Within rev-vdW-DF2, cyclic C(CH2CH3)CH2CH2CH2CH2CH adsorbed on the Mo(111) surface is found to have a minimum bond length from adsorbed-species carbon to surface molybdenum of 2.30 angstrom, a minimum bond length from adsorbed-species hydrogen to surface molybdenum of 1.98 angstrom, a longest C-C bond length in the adsorbate of 1.53 angstrom and a C–H bond distance in the adsorbate of 1.17 angstrom.